Calculated properties

[r2SCAN meta-GGA] YAgSnS3 (Pnma): average Bader charge of Ag = 0.35 e, average Bader charge of Y = 2.03 e, average Bader charge of Sn = 1.00 e, average Bader charge of S = -1.13 e
[r2SCAN meta-GGA] BaRhZnIn (R3m, No. 160): average Bader charge of Ba = 1.20 e, average Bader charge of Rh = -1.09 e, average Bader charge of Zn = -0.01 e, average Bader charge of In = -0.11 e